DFT results

Calculations on Zr_Mo at the (112) CTB in molybdenum (Mo) (space group Im3̄m) with PBEsol on r2SCAN geometries (remark: not checked against measurements) yield a segregation energy at the site closest to the fault plane (negative = bound) of -0.026 eV. With DFT (r2SCAN), we obtain for Sn on Os's site at the I2 stacking fault on (0001) in Os (space group P63/mmc) (remark: not checked against measurements; the reference site may not be converged) a segregation energy at the site closest to the fault plane (negative = bound) of -1.011 eV. With RPBE on r2SCAN geometries, we obtain for In on Rh's site at the coherent twin boundary on (111) in Rh (space group Fm-3m) (remark: not checked against measurements) a segregation energy at the site closest to the fault plane (negative = bound) of -0.051 eV and a ΔE_seg (most favorable site near the fault, negative = segregation favored) of -0.042 eV. Calculations on Be_Al at the (111) intrinsic stacking fault in aluminium (Al) (space group Fm3̄m) with RPBE on rescaled r2SCAN geometries (VASP) (remark: not checked against measurements) yield a segregation energy at the site closest to the fault plane (negative = bound) of 0.054 eV and a ΔE_seg (most favorable site near the fault, negative = segregation favored) of -0.013 eV. Calculations on W on Ir's site at the coherent twin boundary on (111) in Ir (space group Fm-3m) with DFT (r2SCAN) (remark: not checked against measurements; the reference site may not be converged) yield a segregation energy at the site closest to the fault plane (negative = bound) of -0.110 eV and a ΔE_seg (most favorable site near the fault, negative = segregation favored) of -0.139 eV. With DFT (r2SCAN), we obtain for Ta substituting for Ti at the cation-centred (111) coherent twin boundary in titanium(III) nitride (TiN) (space group Fm3̄m) (remark: not checked against measurements) a segregation energy at the site closest to the fault plane (negative = bound) of -0.566 eV and a change in fault energy per 1% of sites, estimated for a dilute random solid solution of -11.3 mJ/m². With RPBE on rescaled r2SCAN geometries (VASP), we obtain for P_Ag at the (111) intrinsic stacking fault in metallic silver (Ag) (space group Fm3̄m) (remark: not checked against measurements) a segregation energy at the site closest to the fault plane (negative = bound) of -0.022 eV. Calculations on Ga substituting for Al at the (110) antiphase boundary in aluminium arsenide (AlAs) (space group F4̄3m) (after sliding sideways from the ideal structure, charge 0) with PBEsol on r2SCAN geometries (remark: not checked against measurements) yield a segregation energy at the site closest to the fault plane (negative = bound) of -0.336 eV.